Calculations on a Si_N center in Rb2TeN2 (space group C2/c) (1/12 substitution) with DFT (r2SCAN) (remark: doubtful: the cell isn't fully relaxed) yield a total spin moment per cell of 1 Bohr magnetons and a largest on-site spin moment of 0.218 Bohr magnetons.

With DFT (PBEsol), we obtain for a V_Ta (q = 0) center in NiTaO4 (space group I41md) (periodic cell with 36 atoms) (remark: doubtful: the moment doesn't fit the electron count, so bands are partly filled on this k-mesh) a total spin moment per cell of 5.634 Bohr magnetons and a largest on-site spin moment of 0.999 Bohr magnetons.

Calculations on an In_Ge center (site 1 of 2) in GeS2 (space group Fdd2) (1/12 substitution) with N12 yield a total spin moment per cell of 0.999 Bohr magnetons and a largest on-site spin moment of 0.087 Bohr magnetons.

Calculations on a Sb_Ga center in GaAs (Sb doping level: 12.5%) with LMBJ yield a total spin moment per cell of 0.000 Bohr magnetons and a largest on-site spin moment of 0.000 Bohr magnetons.

Calculations on Co substituting for Pt in EuPt2 (space group Fd-3m) (1 in 16) with DFT (r2SCAN) (remark: doubtful) yield a total spin moment per cell of 57.94 Bohr magnetons.

Calculations on a V_Sc (q = 0) center (site 2 of 2) in YSc3Al2N6 (space group P2/m) (periodic cell with 24 atoms) with AM05 (remark: doubtful) yield a total spin moment per cell of 0.016 Bohr magnetons and a largest on-site spin moment of 0.001 Bohr magnetons.

With LAK, we obtain for a Mn_i (q = 0) center in K3MnH5 (space group I4/mcm) (periodic cell with 36 atoms) (remark: not the ground state) a total spin moment per cell of 21 Bohr magnetons and a largest on-site spin moment of 4.306 Bohr magnetons.

Calculations on a V_C (q = 0) center in a sheet of NiCuC4N4 (periodic cell with 20 atoms) with DFT (PBEsol) yield a total spin moment per cell of 2 Bohr magnetons and a largest on-site spin moment of 0.617 Bohr magnetons.

Calculations on a P_Se center (site 3 of 5) in InGa7Te3Se5 (space group P3m1) (1/15 substitution) with HSE06+D3(BJ) (remark: doubtful) yield a total spin moment per cell of 0.500 Bohr magnetons and a largest on-site spin moment of 0.129 Bohr magnetons.

With vdW-DF-C09, we obtain for Ta substituting for Ga (site 2 of 2) in γ-GaSe (space group R3m) (1 in 14) a total spin moment per cell of 2 Bohr magnetons and a largest on-site spin moment of 1.409 Bohr magnetons.

Calculations on a Bi_S center in cinnabar (HgS) (space group P3221) (1/12 substitution) with rev-vdW-DF2 (remark: doubtful) yield a total spin moment per cell of 0.110 Bohr magnetons and a largest on-site spin moment of 0.030 Bohr magnetons.

Calculations on a K_Ca center in CaAgAsO4 (space group I-4) (1/4 substitution) with vdW-DF-cx yield a total spin moment per cell of 0.991 Bohr magnetons and a largest on-site spin moment of 0.381 Bohr magnetons.